DFT results

formula  space group  case  method  remark  log₁₀ solubility of Cl (Cl/host atomic ratio) at 100 °C  log₁₀ solubility of Cl (Cl/host atomic ratio) at 400 °C  log₁₀ solubility of Cl (Cl/host atomic ratio) at 800 °C
Hf  P63/mmc, No. 194  Cl–vacancy complex, vacancies in equilibrium, under 1 bar each of HCl and H2, if no compound forms  r2SCAN  not checked against measurements  -26.2  -16.4  -11.7